Calculated properties

Q: What does optB86b-vdW give for As substituting for Si (site 9 of 9) in CSi3 [Pm] (1 in 18) (remark: doubtful: it includes the strain energy of another functional's geometry)?
A: The ΔE_sub is 1.18 eV.

Task: estimate the PBEsol result for Zr substituting for Nb in NbSiAs [P4/nmm] (1 in 8).
Answer: ΔE_sub -0.47 eV

Task: estimate the PBEsol result for substitutional Ta on the Ti site (site 2 of 2) in ordered Hf0.25Ti0.75O2 [No. 71] (substituted fraction x = 1/9).
Answer: ΔE_sub 0.82 eV

Task: estimate the PBE result for substitutional B on the Si site (next to 4 Si) in ordered Si0.5Ge0.5 [No. 164] (1-in-16 doping, with -1.2% equibiaxial strain parallel to (0001)).
Answer: ΔE_sub 0.50 eV